Simulation summary

An ordered monolayer of the thiol C11H22S (R-SH → RS* + ½ H2, R = undec-10-enyl) on bare Al(111) (3.63 molecules per nm², 1 per cell) was studied in r²SCAN+rVV10 on rev-vdW-DF2 geometries (remark: this kind of calculation missed its lab check; such changes were mostly too negative; a thicker slab binds a little more weakly), where its change in work function on coating equals -0.65 eV.
Within r²SCAN+rVV10 on rev-vdW-DF2 geometries, an ordered monolayer of the carboxylic acid C12H25NO2 (R-COOH → RCOO* + H*, R = 11-aminoundecyl, H* on a surface anion) on Al$_2$O$_3$(0001) (α phase, clean surface) (5.11 molecules/nm², 1 per cell) (remark: this kind of calculation missed its lab check; such changes were mostly too negative) is found to have a change in work function on coating (the step in the vacuum level, with no band bending) of -0.48 eV.
Within rev-vdW-DF2, an ordered monolayer of the phosphonic acid C18H39O3P (R-PO(OH)2 → RPO3H* + H*, R = octadecyl, H* on a surface anion) on bare tetragonal SrTiO3(001), TiO2-ended (2.2 molecules per nm², 2 per cell) (remark: this kind of calculation missed its lab check; such changes were mostly too negative) is found to have a change in work function on coating (the step in the vacuum level, with no band bending) of -0.63 eV.
An ordered monolayer of the sulfonic acid C6H6O3S (R-SO3H → RSO3* + ½ H2, R = phenyl) on bare Pt(111) (4.28 molecules per nm², 2 per cell) was studied in BEEF-vdW on rev-vdW-DF2 geometries (remark: this kind of calculation missed its lab check; such changes were mostly too negative; includes a rearrangement of the surface), where its change in work function on coating equals -2.62 eV.
An ordered monolayer of the amine C4H11N (R-NH2 → RNH2*, R = butyl) on clean hexagonal La$_2$O$_3$(0001) (3.74 molecules/nm², 2 per cell) was studied in r²SCAN+rVV10 on rev-vdW-DF2 geometries (remark: this kind of calculation missed its lab check; such changes were mostly too negative), where its change in work function on coating (the step in the vacuum level, with no band bending) equals -1.17 eV.
Within BEEF-vdW on rev-vdW-DF2 geometries, an ordered monolayer of the thiol C2H6S (R-SH → RS* + ½ H2, R = ethyl) on pristine (111) facet of Rh (4.6 molecules/nm², 2 per cell) (remark: this kind of calculation missed its lab check; such changes were mostly too negative) is found to have a change in work function on coating of -1.54 eV.
Within BEEF-vdW on rev-vdW-DF2 geometries, an ordered monolayer of the thiol C6H6S (R-SH → RS* + H*, R = phenyl, H* on a surface anion) on bare rutile SnO2(110) (4.66 molecules per nm², 2 per cell) (remark: this kind of calculation missed its lab check; sensitive to the slab's thickness; such changes were mostly too negative; may be far off, as the layer closes the slab's gap) is found to have a change in work function on coating (the step in the vacuum level, with no band bending) of -2.20 eV.
Within rev-vdW-DF2, an ordered monolayer of the thiol C6HF5S (R-SH → RS* + ½ H2, R = pentafluorophenyl) on bare W(110) (3.54 molecules per nm², 2 per cell) (remark: this kind of calculation missed its lab check; such changes were mostly too negative; a packing with broken molecules is lower, so the layer may not last) is found to have a change in work function on coating of -0.01 eV.
An ordered monolayer of the phosphonic acid C7H9O3P (R-PO(OH)2 → RPO3H* + ½ H2, R = benzyl) on pristine (111) facet of Ni (4.81 molecules/nm², 2 per cell) was studied in rev-vdW-DF2 (remark: this kind of calculation missed its lab check; such changes were mostly too negative), where its change in work function on coating equals -1.08 eV.
Within rev-vdW-DF2, an ordered monolayer of the thiol C12H10S (R-SH → RS* + H*, R = biphenyl-4-yl, H* on a surface anion) on bare rutile TiO2(110) (5.23 molecules per nm², 2 per cell) (remark: this kind of calculation missed its lab check; sensitive to the slab's thickness; such changes were mostly too negative; not every molecule is bonded to the surface; protons moved, so the layer isn't quite the equation's product; may be far off, as the layer closes the slab's gap) is found to have a change in work function on coating (the step in the vacuum level, with no band bending) of -0.88 eV.
An ordered monolayer of the phosphonic acid C11H26NO3P (R-PO(OH)2 → RPO3H* + H*, R = 11-aminoundecyl, H* on a surface anion) on unmodified GaN (10-10) surface (3.04 molecules/nm², 1 per cell) was studied in r²SCAN+rVV10 on rev-vdW-DF2 geometries (remark: this kind of calculation missed its lab check; such changes were mostly too negative; protons moved, so the layer isn't quite the equation's product), where its change in work function on coating (the step in the vacuum level, with no band bending) equals -0.14 eV.
Within rev-vdW-DF2, an ordered monolayer of the sulfonic acid C8H18O3S (R-SO3H → RSO3* + ½ H2, R = octyl) on pristine (110) facet of Ta (5.21 molecules/nm², 2 per cell) (remark: this kind of calculation missed its lab check; such changes were mostly too negative) is found to have a change in work function on coating of -2.68 eV.
Within r²SCAN+rVV10 on rev-vdW-DF2 geometries, an ordered monolayer of the amine C8H19N (R-NH2 → RNH2*, R = octyl) on bare WC(0001), ending in W (4.55 molecules/nm², 1 per cell) (remark: this kind of calculation missed its lab check; such changes were mostly too negative) is found to have a change in work function on coating of -2.95 eV.
An ordered monolayer of the phosphonic acid C12H11O3P (R-PO(OH)2 → RPO3H* + H*, R = biphenyl-4-yl, H* on a surface anion) on unmodified AlN (10-10) surface (2.59 molecules/nm², 2 per cell) was studied in optB88-vdW on rev-vdW-DF2 geometries (remark: this kind of calculation missed its lab check; such changes were mostly too negative; protons moved, so the layer isn't quite the equation's product), where its change in work function on coating (the step in the vacuum level, with no band bending) equals 1.45 eV.